Computed values

crystal & space group & system & functional & surface formation energy [J/m2] \\
\hline
MgSnI$_{4}$ & C2/m & (1 0 0) face & vdW-DF-cx & 0.11 \\
B2 PtAl & Pm-3m & (110) surface & PBE & 0.98 \\
Ba$_{2}$Pt$_{2}$H & Pmmn & (0 0 1) face & r2SCAN & 0.38 \\
Cr3Si-type Mo$_{3}$Si & - & (3 1 0) face & r2SCAN & 2.95 \\
Hf$_{2}$N$_{2}$S & Immm & (0 1 0) face & r2SCAN+rVV10 & 1.29 \\
Y$_{2}$Rh & I4/mcm & (2 1 1) face & PBE & 0.88 \\
TiPt & Cmcm & (1 1 0) face & PBE & 1.84 \\
B2 NiBe & - & (1 1 0) face, no spin & PBE & 2.30 \\